r2SCAN predicts that YGaN2 in P2/m has a mean distance from the Y site to its 6 nearest neighbours of 2.362 Å. r2SCAN gives Y4PAsBi2 in P2/m a mean distance from the Y site to its 6 nearest neighbours of 3.019 Å. r2SCAN gives Y2Se3 in C2/c a mean distance from the Y site to its 6 nearest neighbours of 2.860 Å. r2SCAN predicts that K2YInO4 in P2/m has a mean distance from the Y site to its 6 nearest neighbours of 2.287 Å. PBEsol predicts that Li2YRhO4 in P2/m has a mean distance from the Y site to its 6 nearest neighbours of 2.229 Å.